Calculations on the (100) MgCdS$_2$ surface (space group #33) (7.1 Å film) with SCAN yield an electron affinity of 3.68 eV.